Computed values

mBEEF gives Si3Sn (P-6m2) (-0.5% [0001] uniaxial strain) a density of electronic states g(E) within roughly 0.2 eV on either side of the Fermi level of 0.061 states/eV per atom, a ΔE vs. the undeformed cell of 0.298 meV/atom and a longitudinal stress in uniaxial tension (+) or compression (−) of -0.928 GPa.